platinum dibismuthide (space group P-3m1, #164), neutral Pt vacancy (VPt), 27-site supercell; DFT (PBEsol); density of states within about 0.4 eV of the Fermi level: 0.566 states/eV per atom
Y4Zn3Al (space group Pmmm, #47), neutral Al vacancy (VAl), 32-site supercell; DFT-LDA; density of states within about 0.4 eV of the Fermi level: 0.890 states/eV per atom
CaAgGe2 (space group Pnma, #62), substitutional Hf impurity at the Ca site (HfCa), 1 out of 8; rev-vdW-DF2; density of states within about 0.4 eV of the Fermi level: 0.263 states/eV per atom
Sr2CuO2BrI (space group I4mm, #107); DFT (r2SCAN); density of states within about 0.4 eV of the Fermi level: 0.144 states/eV per atom
TiNiCu4Al2 (space group Pmmm, #47), neutral Ni on the Al site (NiAl) (next to 2 Al, 8 Cu and 2 Ti), 32-site supercell; DFT (r2SCAN); density of states within about 0.4 eV of the Fermi level: 0.582 states/eV per atom
Ca2AgZn4Ge3 (space group P-4m2, #115), neutral Ge vacancy (VGe) (4-fold site), 30-site supercell; optB88-vdW (remark: doubtful: the cell's symmetry or starting geometry may have kept it from a lower structure); density of states within about 0.4 eV of the Fermi level: 0.356 states/eV per atom
FeCo2PdN (space group P2/m, #10), substitutional S impurity at the N site (SN), 1 out of 6; DFT (PBEsol); density of states within about 0.4 eV of the Fermi level: 0.979 states/eV per atom; spin polarisation near the Fermi level: -54.75 %; net spin moment of the cell: 34.71 μB; largest spin moment on one atom: 2.488 μB
Sc3BC3 (space group P4/mmm, #123); DFT (PBEsol); density of states within about 0.4 eV of the Fermi level: 0.273 states/eV per atom
Ba5Ga2Sb (space group Fmmm), K substituting for Ba (4-fold site), 1 in 20; DFT (PBEsol); density of states within about 0.4 eV of the Fermi level: 0.951 states/eV per atom
Nb2W2STe7 (space group P3m1, #156), substitutional Cl impurity at the S site (ClS), 1 out of 4; rVV10; density of states within about 0.4 eV of the Fermi level: 0.553 states/eV per atom
Hf4C3S (space group R-3m); DFT (r2SCAN); density of states within about 0.4 eV of the Fermi level: 0.306 states/eV per atom
D019 WCo3, substitutional Ti impurity at the W site (TiW), 1 out of 6; DFT (PBEsol); density of states within about 0.4 eV of the Fermi level: 0.882 states/eV per atom; spin polarisation near the Fermi level: -1.92 %; net spin moment of the cell: 1.956 μB; largest spin moment on one atom: 0.138 μB